Computed values

## C1 Ge3 Si6 (No. 160), under biaxial strain of -1% in the (0001) plane
r2SCAN results
ε⊥ (normal to the (0001) plane): 0.385 %

## Al5 Fe1 Hf1 (No. 123), under 5 GPa pressure
HSE06 results
DOS near EF (about ±0.2 eV): 0.275 states/eV per atom

## Co3 Mo1 Pt3 Ti1 (No. 115)
TM results
remark: doubtful: it includes the strain energy of another functional's geometry
enthalpy of formation: -0.30 eV atom⁻¹

## YLuSi2O7 (C2)
r2SCAN results
mean Si-site bond distance (CN = 4): 1.631 Å